First-principles data

PbOS (P4/nmm) by DFT (LDA) => lowest optical phonon frequency at Γ (imaginary shown as negative) -152.6 1/cm
ScTaO4 (P-1), +1% uniaxial strain along [100] by DFT-PBEsol => lowest optical phonon frequency at Γ (imaginary shown as negative) 122.7 1/cm, mean clamped-ion dielectric constant 5.462, long-wavelength refractive index n_∞ averaged over polarisation directions 2.337
SnSi2C3 (I-4m2, No. 119) by DFT (LDA) => lowest optical phonon frequency at Γ (imaginary shown as negative) 199.0 1/cm
Sc2InAlN4 (Cm, No. 8) by PET-OMat-S (machine-learned potential) => lowest optical phonon frequency at Γ (imaginary shown as negative) 144.9 1/cm